Simulation summary

Task: estimate the DFT-PBE result for rhombohedral Cd2SeTe [R-3m, No. 166].
Answer: mean density of states in a window of roughly ±0.2 eV centred on E_F 0.311 states/eV per atom and average Fermi velocity 4.519 10⁵ m/s

Task: estimate the r2SCAN+rVV10 result for trigonal Si4C3Ge [P3m1, No. 156].
Answer: mean density of states in a window of roughly ±0.2 eV centred on E_F 0.193 states/eV per atom

Task: estimate the WC result for L12 NiPt3 [Pm-3m, No. 221] (remark: not the ground state).
Answer: mean density of states in a window of roughly ±0.2 eV centred on E_F 1.668 states/eV per atom, spin polarisation of the electronic states near the Fermi level -43.38 % and highest spin magnetic moment among all atomic sites 0.728 μB

Q: What does DFT (r2SCAN) give for orthorhombic SnGeTe2 [Pmn21, No. 31] (under biaxial strain of -2.25% in the (010) plane, other dimensions fixed) (remark: doubtful)?
A: The mean density of states in a window of roughly ±0.2 eV centred on E_F is 0.041 states/eV per atom.